Simulation summary

PBEsol at r2SCAN's lattice gives the Al_Si–Coᵢ pair in Si (charge 0, C3v symmetry, atom: the defect's Al, with 4 Si and 1 Co as neighbours) (remark: further local modes may be missing) a single-atom (Einstein) wavenumber (stiffest axis, with all other atoms held, 64-site cell) of 426 cm-1.